We ran r2SCAN+rVV10 on a Ca3SiO(100) [Pnma]/Ca3SnO(110) [Pm-3m] stack and found that its separation work is 2.10 J/m^2, its closest atomic contact across the interface is 2.38 Å and its interfacial dipole is -0.21 eV.
We ran r2SCAN+rVV10 with HSE06 band edges on the ZrSiTe/1L PtSe2 contact (remark: this method failed a lab check: a barrier's change between two contacts, against spectra) and found that its n-type SBH is 0.941 eV and its p-type SBH is 0.80 eV.
We ran r2SCAN+rVV10 on a NiSi(001) [Pnma]/Ni3Se2(01-12) [R32] stack and found that its separation work is 2.27 J/m^2, its closest atomic contact across the interface is 2.21 Å and its CPD is -0.28 eV.
When a GaP/GaP0.75As0.25 heterostructure (substrate: GaP(001)) is calculated with HSE06+SOC, the electron barrier from GaP into GaP0.75As0.25 is -0.013 eV, the hole barrier from GaP into GaP0.75As0.25 is -0.218 eV, the calculated band gap of GaP is 2.218 eV and the calculated band gap of GaP0.75As0.25 is 1.987 eV.